Simulation summary

rock-salt PbSe [Fm-3m], +5.4% shear strain between [001] and [110] by r2SCAN (remark: without LO-TO splitting) -> maximum zone-center phonon frequency (no LO-TO splitting) 45 cm^-1; vs observed: unstrained PbSe (Fm-3m): zone-centre TO phonon = 44 cm⁻¹ (300 K)
Co2AlSi [Fm-3m] by MACE-MPA-0 (machine-learned potential) (remark: without LO-TO splitting) -> maximum zone-center phonon frequency (no LO-TO splitting) 362 cm^-1
tetragonal BaPtSiSn2 [I4mm] by HSE06 (remark: without LO-TO splitting) -> maximum zone-center phonon frequency (no LO-TO splitting) 323 cm^-1
rhombohedral S3SeSn2 [R-3m], (0001) in-plane biaxial strain of +2.4% by r2SCAN (remark: without LO-TO splitting) -> maximum zone-center phonon frequency (no LO-TO splitting) 307 cm^-1
monoclinic Co3FePd2 [P2/m] by PET-OMat-S (machine-learned potential) (remark: without LO-TO splitting) -> maximum zone-center phonon frequency (no LO-TO splitting) 258 cm^-1
orthorhombic MoPtRhTa [Pmmm] by PBEsol (remark: without LO-TO splitting) -> maximum zone-center phonon frequency (no LO-TO splitting) 220 cm^-1
rhombohedral CaNi4O8 [R-3m], [0001] axis strained uniaxially by -1.5% by PBEsol (remark: without LO-TO splitting) -> maximum zone-center phonon frequency (no LO-TO splitting) 607 cm^-1
cubic GaRhRuSc [F-43m] by HSE06 (remark: without LO-TO splitting) -> maximum zone-center phonon frequency (no LO-TO splitting) 254 cm^-1
tetragonal Ge2LaMg [P4/mmm] by PBEsol (remark: without LO-TO splitting) -> maximum zone-center phonon frequency (no LO-TO splitting) 220 cm^-1
trigonal NbS3TeV [P3m1] by rVV10 (remark: without LO-TO splitting) -> maximum zone-center phonon frequency (no LO-TO splitting) 366 cm^-1
orthorhombic Ag4CaP2 [Cmmm], P = 2.5 GPa by HSE06 (remark: without LO-TO splitting) -> maximum zone-center phonon frequency (no LO-TO splitting) 439 cm^-1
Ni2AgZn [Fm-3m], at 16 GPa by CHGNet 0.3.0 (machine-learned potential) (remark: without LO-TO splitting) -> maximum zone-center phonon frequency (no LO-TO splitting) 221 cm^-1
TiCrN [P4/nmm] by PET-OMat-S (machine-learned potential) (remark: without LO-TO splitting) -> maximum zone-center phonon frequency (no LO-TO splitting) 614 cm^-1
cubic RuTaVW [F-43m] by PET-OMAD-S (machine-learned potential) (remark: without LO-TO splitting) -> maximum zone-center phonon frequency (no LO-TO splitting) 228 cm^-1
Pb5SnS5Te [P3m1], -3% biaxial strain in the (11-20) plane by rVV10 (remark: without LO-TO splitting) -> maximum zone-center phonon frequency (no LO-TO splitting) 234 cm^-1
Heusler TiCo2Al [Fm-3m], +3.6% biaxial strain in the (001) plane by r2SCAN (remark: without LO-TO splitting) -> maximum zone-center phonon frequency (no LO-TO splitting) 365 cm^-1
trigonal CaCu2Pb2Sc [P-3m1] by r2SCAN (remark: without LO-TO splitting) -> maximum zone-center phonon frequency (no LO-TO splitting) 206 cm^-1
tetragonal Br5MoORb2 [I4mm] by MACE-MPA-0 (machine-learned potential) (remark: doubtful: it relaxed to a cell whose proportions differ from the given one's by over 8%; without LO-TO splitting) -> maximum zone-center phonon frequency (no LO-TO splitting) 872 cm^-1
NaRhF6 [R-3], -2.4% biaxial strain in the (0001) plane by SevenNet-0 (machine-learned potential) (remark: doubtful: it relaxed to a cell whose proportions differ from the given one's by over 8%; without LO-TO splitting) -> maximum zone-center phonon frequency (no LO-TO splitting) 603 cm^-1
tetragonal GaInScY [P4mm] by MACE-MPA-0 (machine-learned potential) (remark: without LO-TO splitting) -> maximum zone-center phonon frequency (no LO-TO splitting) 169 cm^-1
orthorhombic Br2ILa [Cmc2_1], [100] axis strained uniaxially by +1% by HSE06+D3(BJ) (remark: without LO-TO splitting) -> maximum zone-center phonon frequency (no LO-TO splitting) 166 cm^-1
trigonal Mo4W5 [P-3m1], fixed Ta4W5 cell by HSE06 (remark: without LO-TO splitting) -> maximum zone-center phonon frequency (no LO-TO splitting) 235 cm^-1
orthorhombic Al2Ga2N3Sb [Cmm2] by PBEsol (remark: without LO-TO splitting) -> maximum zone-center phonon frequency (no LO-TO splitting) 542 cm^-1
K2SnH6 [Fm-3m] by PBEsol (remark: without LO-TO splitting) -> maximum zone-center phonon frequency (no LO-TO splitting) 1525 cm^-1